| compound | system | functional | remark | result |
|---|---|---|---|---|
| a-InGaZnO (In:Ga:Zn = 3:1:2) | Zn atom (bonded to 4 O; 3.16 Å from the defect) at interstitial H (charge +1; as a hydroxyl; nearest metals In at 2.6 Å, In at 2.6 Å, In at 2.7 Å, Ga at 2.8 Å and Ga at 2.9 Å) | LAK on r2SCAN geometries | such values missed their lab check; a learned potential made the glass | nuclear quadrupole coupling constant C_Q of ⁶⁷Zn 27.4 MHz |
| NH2/H-terminated AlN(10-10) (one NH2 on each top-layer Al, one H on each top-layer N) | surface N atom (bonded to 2 H and Al, and to Al of the adsorbate; donating 2 H bonds to N; level with the adsorbate-free surface's top heavy atom) beside the adsorbed product of the step N-H* + AlMe3 → N-AlMe2* + CH4, areal coverage of 1.08 per square nanometer | r2SCAN+rVV10 | the product may have lower forms | shortest N–H bond 1.02 Å; length of the longest nitrogen–hydrogen bond 1.03 Å; r(N-Al) 1.88 Å; N–Al(ads) bond length 1.95 Å; closest H···N contact among donated hydrogen bonds 2.14 Å |
| otherwise clean Si(001)-(2×1) surface | reaction AsH* → As* + H* (decomposition of an adsorbed fragment; the group's H moves to a surface Si atom that is three or more bonds from its site) bridging neighbouring atoms of two dimers in one row (Si and Si), 2.36 nm² slab cell | transition-state theory on r2SCAN+rVV10 | this method missed its lab check on barriers; the path was followed in a higher electronic state; the reference surface relaxed to a lower form | decadic logarithm of the kinetic constant for passing over the barrier, k in s⁻¹, at 400 °C 2.6; decadic logarithm of the kinetic constant for passing over the barrier, k in s⁻¹, at 600 °C 5.1; decadic logarithm of the kinetic constant for passing over the barrier, k in s⁻¹, at 800 °C 6.7; decadic logarithm of the kinetic constant for passing over the barrier, k in s⁻¹, at 1000 °C 7.7 |
| the reaction Mo(N(CH3)2)4* → Mo(CH3NCH2)(N(CH3)2)3* + H* on Mo(110) precovered with 11.4 O per nm² | 1.75 nm² cell | r2SCAN+rVV10//rev-vdW-DF2 | the same calculation in rev-vdW-DF2 missed its lab check on clean surfaces' barriers; the layer has a lower arrangement that the search missed; it binds differently on the clean surface | transition-state destabilisation relative to the clean surface, both energies referenced to the gas (positive = less stable) 2.18 eV |